rhenium cluster (n = 5) on a monolayer WS2 support, lowest-energy structure found, unreacted with the surface
functional: rev-vdW-DF2
remark: the same calculation in r2SCAN+rVV10 missed its lab check; the intact adatom is only metastable
−E_form per atom of the adsorbed cluster, relative to isolated adatoms (positive = stable): 3.33 eV